At the r2SCAN level, Zr6RhAu5 intermetallic (C2/m, No. 12) shows a states at the Fermi level of 0.59 per eV per atom. At the r2SCAN level, NbV5Sb2 (niobium vanadium antimonide) (P-4m2, No. 115) shows a states at the Fermi level of 0.40 per eV per atom. According to r2SCAN, YZrRh intermetallic (Pmmn, No. 59) has a states at the Fermi level of 0.74 per eV per atom. According to r2SCAN, Ag6ZnSb (P-1) has a states at the Fermi level of 0.25 per eV per atom. According to r²SCAN+rVV10, AuF (gold fluoride) (P21/m, No. 11) has a states at the Fermi level of 0.057 per eV per atom. At the r2SCAN level, Mn3Pt12Si (manganese platinum silicide) (P4/mmm, No. 123) shows a states at the Fermi level of 0.70 per eV per atom. According to r2SCAN, TiTa3Ga2C2 (titanium tantalum gallium carbide) (P3m1, No. 156) has a states at the Fermi level of 0.36 per eV per atom. At the r2SCAN level, Sr2Au7Zn intermetallic (P-4m2, No. 115) shows a states at the Fermi level of 0.48 per eV per atom.